Computed values

When KLiCeS$_{3}$ (space group P2$_{1}$/m) is calculated with r²SCAN+rVV10 shifted to the HSE06 gap, the long-wavelength refractive index is 2.25, the optical dielectric constant is 5.05, the RI at 589 nm is 2.49, the birefringence Δn at long wavelengths is 0.260, the birefringence at a wavelength of 589 nm is 0.415 and the energy at which direct absorption first reaches 1 per micrometre is 2.49 eV.

We ran r²SCAN shifted to the HSE06 gap + SOC on Sr$_{2}$CdBiSb (space group Cmc2$_{1}$) and found that its long-wavelength refractive index is 3.59, its optical dielectric constant is 12.9, its RI at 589 nm is 4.20, its birefringence Δn at long wavelengths is 0.132, its birefringence at a wavelength of 589 nm is 0.289 and its energy at which direct absorption first reaches 1 per micrometre is 0.35 eV.

We ran r²SCAN+rVV10 shifted to the HSE06 gap on C13H21NaO4 (space group P1) and found that its long-wavelength refractive index is 1.62, its optical dielectric constant is 2.62, its RI at 589 nm is 1.64, its birefringence Δn at long wavelengths is 0.117, its birefringence at a wavelength of 589 nm is 0.135 and its Abbe value is 34.

When ordered Bi$_{2}$Te$_{1.5}$Se$_{1.5}$ (space group Cm) is calculated with r²SCAN+rVV10 shifted to the HSE06 gap, the long-wavelength refractive index is 4.45, the optical dielectric constant is 19.8, the RI at 589 nm is 6.40, the birefringence Δn at long wavelengths is 0.263, the birefringence at a wavelength of 589 nm is 1.004 and the energy at which direct absorption first reaches 1 per micrometre is 1.10 eV.

We ran r²SCAN shifted to the HSE06 gap on RhPSe (space group Pbca) and found that its long-wavelength refractive index is 3.93, its optical dielectric constant is 15.5, its RI at 589 nm is 5.32, its birefringence Δn at long wavelengths is 0.035, its birefringence at a wavelength of 589 nm is 0.300 and its energy at which direct absorption first reaches 1 per micrometre is 1.92 eV.

We ran r²SCAN+U shifted to the HSE06 gap on Rb2Fe(SO4)2·6H2O (space group P21/c) and found that its long-wavelength refractive index is 1.52, its optical dielectric constant is 2.31, its RI at 589 nm is 1.53, its birefringence Δn at long wavelengths is 0.013, its birefringence at a wavelength of 589 nm is 0.014 and its Abbe value is 74. As measured, Rb2Fe(SO4)2·6H2O (P21/c) has a refractive index of 1.4977 (at 589 nm, greatest principal value) and a size of the birefringence of 0.0162 (monoclinic Tutton's salt, single crystal, at 589 nm).

We ran r²SCAN shifted to the HSE06 gap on samarium orthoniobate (space group C2/c) and found that its long-wavelength refractive index is 2.09, its optical dielectric constant is 4.37, its RI at 589 nm is 2.13, its birefringence Δn at long wavelengths is 0.099, its birefringence at a wavelength of 589 nm is 0.109 and its Abbe value is 36.

We ran r²SCAN+rVV10 shifted to the HSE06 gap on Sr$_{4}$GeTeI$_{2}$ (space group P2/m) and found that its long-wavelength refractive index is 2.69, its optical dielectric constant is 7.23, its RI at 589 nm is 2.65, its birefringence Δn at long wavelengths is 0.190, its birefringence at a wavelength of 589 nm is 0.287 and its energy at which direct absorption first reaches 1 per micrometre is 0.61 eV.